At the DFT-PBEsol level, Ga(Li)[0] (next to 7 Ga and 7 Li) in Li3Ga2 (space group R-3m, rhombohedral) (35-atom cell) shows an average nearest-neighbor outward relaxation at the defect site of 0.013 Å and a maximum host-atom displacement of 0.148 Å. At the DFT-PBE level, In(Ge) in Cd3GeS4 (space group R3m, rhombohedral) (1 in 4) shows an average DOS within approximately ±0.4 eV of the Fermi level of 0.086 states/eV per atom. According to SCAN, Cu4I3Cl (space group P-43m, cubic) (remark: doubtful: it includes the strain energy of another functional's geometry) has an enthalpy of formation of -0.31 eV per atom. At the DFT-PBEsol level, SbPO4(010) (space group P2_1/m, monoclinic) (7.3 Å film) shows a VBM depth below vacuum of 6.92 eV. According to DFT-PBEsol, the (010) surface of W2MoGeSi5 (space group Cm) (9.1 Å film) has an average DOS within approximately ±0.2 eV of the Fermi level of 0.532 states/eV per atom. At the DFT-PBE level, Ru substituting for Ta in K2TaNbO6 (space group Fm-3m) (1 in 4) (remark: doubtful) shows a max. atomic spin moment m_s of 1.756 Bohr magnetons. According to DFT-PBEsol, a (111) film of TiCo3 (about 8 Å thick, with Pt for the outermost Co) has an average nearest-neighbour interatomic distance of 2.463 Å, a thickness d from the bottommost to the topmost atom of 6.665 Å and a nearest-neighbour separation between a substitutional atom and the host film of 2.543 Å. At the DFT-PBE level, AlIn2Ga2P5 (space group I-4m2, tetragonal) shows an effective mass of electrons of 0.10 m₀. According to DFT-PBE, AuCuIn8(010) (space group C222, orthorhombic) (6.1 Å film) has a vacuum work function of 4.03 eV. At the PBE+D3(BJ) level, Cl(Se) in Ga4SeS3 (space group P3m1, trigonal) (1 in 4) shows a substitution energy E_sub of 0.54 eV. According to DFT-PBEsol, Ca3La3CdPb (space group R-3m) has a bulk modulus of 33 GPa. At the HSE06@PBE level, rocksalt MgSe(001) (space group Fm-3m, cubic) (16.3 Å film) shows a computed minimum direct band gap of 3.013 eV. When bulk MgSe (zinc blende, F-43m) is measured, the band gap is 4.05 eV (300 K). At the DFT-PBEsol level, beta-Si3N4(0001) (7.3 Å film) shows an EA of 3.94 eV. As measured, Si3N4 (amorphous) has an electron affinity of 2.1 eV. At the PBE+D3(BJ) level, InGaPSb (space group R3m) shows an average DOS within approximately ±0.2 eV of the Fermi level of 0.137 states/eV per atom. According to LAK, Pt(Ir) in A15 Ti3Ir (space group Pm-3n, cubic) (1 in 8) has an average DOS within approximately ±0.4 eV of the Fermi level of 1.101 states/eV per atom. At the DFT-r2SCAN level, WGe (space group P2_13, cubic) shows a computed band-gap energy of 0.00 eV. At the DFT (LDA) level, PbGeCTe (space group P3m1, trigonal) shows an average DOS within approximately ±0.2 eV of the Fermi level of 0.230 states/eV per atom and an average electron speed at the Fermi level of 12.80 10⁵ m/s. At the PBE+D3(BJ) level, Ge(P) in Al2NP (space group R3m, rhombohedral) (1 in 7) shows a substitution energy E_sub of 2.08 eV. At the DFT-PBEsol level, CdZn2O3 (space group R3, rhombohedral) (remark: doubtful: the gap is so narrow that the bands may be inverted) shows a hole conductivity effective mass (directional harmonic mean) of 0.206 m₀. According to DFT-PBE, Cd8TeSe6S (space group F-43m, cubic) has a density ρ of 5.286 g/cc, an average nearest-neighbour interatomic distance of 2.663 Å, a unit cell dimension a of 12.44 Å, an average bond length from S to its 4 closest atoms of 2.617 Å and an average bond length from Te to its 4 closest atoms of 2.799 Å. According to PW91, the (001) surface of β-FeB (space group Pnma) (9.9 Å film) has an average DOS within approximately ±0.2 eV of the Fermi level of 0.659 states/eV per atom, a spin polarisation in the vicinity of the Fermi level of -46.49 % and a max. atomic spin moment m_s of 2.214 Bohr magnetons. At the DFT-r2SCAN level, HfZrNbN3(11-20) (space group P3m1, trigonal) (4.8 Å film) shows a vacuum work function of 3.50 eV. According to PBE+D3(BJ), a neutral W vacancy (site 1 of 2) in W3MoS8 (space group Imm2) (24-atom cell) (remark: doubtful: the moment doesn't fit the electron count, so bands are partly filled on this k-mesh) has a total spin moment per cell of 1.716 Bohr magnetons and a max. atomic spin moment m_s of 0.286 Bohr magnetons. At the DFT-HSE06 level, a thin (010)-oriented layer of TaTiSi2 (about 10 Å thick (on the ordered crystal's own axes), with Hf for the outermost Ta) shows a computed band-gap energy of 0.00 eV. At the DFT-r2SCAN level, MgTiO3(001) (space group C2/m, monoclinic) (6.4 Å film) shows a VBM depth below vacuum of 7.10 eV. According to DFT-PBEsol, a thin (001)-oriented layer of AuO2 (about 7 Å thick, with Ag for the outermost Au) has a vacuum work function of 6.58 eV. According to DFT-PBE, Al(Ga)[0] in AlGaMgO4 (space group R3m, rhombohedral) (28-atom cell) has an average nearest-neighbor outward relaxation at the defect site of -0.056 Å and a maximum host-atom displacement of 0.065 Å. According to DFT-PBE, a 2D form of Bi2Sb2Te5Se (remark: doubtful) has a VBM depth below vacuum of 5.39 eV. According to RPBE, Al substituting for Sn in half-Heusler HfNiSn (space group F-43m) (1 in 8) (remark: doubtful: it includes the strain energy of another functional's geometry) has a substitution energy E_sub of 0.47 eV. At the DFT-PBEsol level, V(S)[0] (next to 3 Cd and 1 Mg) in CdMg3S3Te (space group P3m1, trigonal) (32-atom cell, from the pure elements) shows a defect formation energy of 3.20 eV. According to PET-OMat-S (machine-learned potential), PbGe2 (space group P-6m2, hexagonal) has an enthalpy of formation of 0.22 eV per atom. At the DFT-PBEsol level, the (110) surface of HfNbC2 (space group P4/mmm) (9.1 Å film) shows an average DOS within approximately ±0.2 eV of the Fermi level of 0.234 states/eV per atom.